Calculated properties

bare Mo(110), Mo(CO)6 adsorbed on a full inhibitor layer of acetylacetone (enol) (bound by Hacac → C5H7O2* + ½ H2; 3.3 per nm²), 1.54 nm² cell / r²SCAN+rVV10 (remark: not checked against measurements) / molecular ΔE_ads (negative for binding): -0.47 eV
bare Cu(111), methanesulfonic acid adsorbed, 0.88 nm² cell / optB88-vdW//r²SCAN+rVV10 (remark: not checked against measurements) / molecular ΔE_ads (negative for binding): -0.59 eV
bare Co(0001), MoO2Cl2 adsorbed on a full inhibitor layer of 3-hexyne (bound by hexyne → C6H9* + ½ H2; 3.4 per nm²), 1.47 nm² cell / r²SCAN+rVV10 (remark: not checked against measurements) / molecular ΔE_ads (negative for binding): -0.84 eV
amorphous HfO₂ surface bearing 6.7 OH groups per nm², tricarbonyl(2,3-dimethylbutadiene)ruthenium adsorbed, 1.19 nm² cell / optB88-vdW//r²SCAN+rVV10 (remark: not checked against measurements; one patch of a glass that a learned potential made) / molecular ΔE_ads (negative for binding): -1.19 eV
clean W(110) surface, isopropoxodimethylaluminium adsorbed on a full inhibitor layer of (dimethylamino)trimethylsilane (bound by SiMe3(NMe2) → SiC5H14N* + ½ H2; 2.0 per nm²), 1.48 nm² cell / optB88-vdW//r²SCAN+rVV10 (remark: not checked against measurements) / molecular ΔE_ads (negative for binding): -0.68 eV
amorphous WO₃ surface bearing 4.1 OH groups per square nanometer, a model of the native oxide on W metal, MoCl5 adsorbed on a full inhibitor layer of (dimethylamino)trimethylsilane (bound by SiMe3(NMe2) + H* → SiC3H9* + C2H7N; 2.7 per nm²), less one molecule per cell,, 1.46 nm² cell / rev-vdW-DF2//r²SCAN+rVV10 (remark: not checked against measurements; one patch of a glass that a learned potential made) / molecular ΔE_ads (negative for binding): -0.71 eV
TiN (100), bare, bis(cyclopentadienyl)ruthenium adsorbed on a full inhibitor layer of acetic acid (bound by AcOH → C2H3O2* + ½ H2; 5.6 per nm²), 1.78 nm² cell / rev-vdW-DF2//r²SCAN+rVV10 (remark: not checked against measurements) / molecular ΔE_ads (negative for binding): -0.41 eV
amorphous Al2O3 with 7.2 OH per nm², MoO2Cl2 adsorbed on a full inhibitor layer of hexamethyldisilazane (bound by SiMe3(NHSiMe3) + H* → SiC3H9* + SiC3H11N; 2.7 per nm²), 1.11 nm² cell / r²SCAN+rVV10 (remark: not checked against measurements; one patch of a glass that a learned potential made; the slab has a lower form) / molecular ΔE_ads (negative for binding): -0.61 eV